{"formula": "Ga2CdS2Se2", "sg": "C2, No. 5", "xc": "DFT-PBEsol", "mean distance between the cadmium site and the 4 closest atoms [Å]": 2.582}
{"formula": "MgCd3O4", "sg": "Cm", "xc": "DFT-PBE", "mean distance between the cadmium site and the 4 closest atoms [Å]": 2.215}